Simulation summary

Q: What does r2SCAN meta-GGA give for a neutral O vacancy (next to 1 V and 2 W) in W2TiVO8 (Pmm2) (24-atom cell) (remark: doubtful)?
A: The density of states N(E) averaged over approximately EF ± 0.4 eV is 0.307 states/eV per atom, the spin polarization around the Fermi energy is 64.48 % and the total spin moment per cell is 5.992 μ_B.

Q: What does r2SCAN meta-GGA give for tetragonal Bi2Hg4KAs (P4/mmm) (remark: doubtful: it relaxed to a cell whose proportions differ from the given one's by over 8%)?
A: The density of states N(E) averaged over approximately EF ± 0.4 eV is 0.497 states/eV per atom and the energy of mixing ΔE_mix (reference states: KHg4Bi3 and KHg4As3, both in space group P4/mmm) is 54.10 meV atom⁻¹.

Q: What does HSE03 give for a neutral Ni-on-Pt antisite (next to 7 Al and 1 Ni) in orthorhombic Al7CuNiPt3 (Amm2) (24-atom cell)?
A: The density of states N(E) averaged over approximately EF ± 0.4 eV is 0.310 states/eV per atom.

Task: estimate the optB88-vdW result for a Rh dopant on a Ge site (site 1 of 2) in trigonal Pt2Ge (P31m) (1 in 9).
Answer: density of states N(E) averaged over approximately EF ± 0.4 eV 0.524 states/eV per atom

Q: What does GGA-PBEsol give for a Sn dopant on a Ga site in monoclinic GaIn2Sb3 (C2/m) (1 in 4)?
A: The density of states N(E) averaged over approximately EF ± 0.4 eV is 0.389 states/eV per atom.

Task: estimate the HSE06 hybrid DFT result for Au substituting for Nb in NbRu2Al (Fm-3m) (1 in 8).
Answer: density of states N(E) averaged over approximately EF ± 0.4 eV 0.215 states/eV per atom

Task: estimate the DFT-LDA result for TiAl (P3m1).
Answer: density of states N(E) averaged over approximately EF ± 0.4 eV 0.897 states/eV per atom

Q: What does N12 give for a neutral Pt-on-Si antisite (5-fold site) in tetragonal GaPt4Ca2Si3 (P-4m2) (40-atom cell)?
A: The density of states N(E) averaged over approximately EF ± 0.4 eV is 0.491 states/eV per atom.